Calculated properties

monoclinic SiO2 (C2/c), Ge_{Si}, 1 out of 12
functional: DFT-PBE
remark: doubtful: it includes the strain energy of another functional's geometry
substitution energy E_sub: 3.8 eV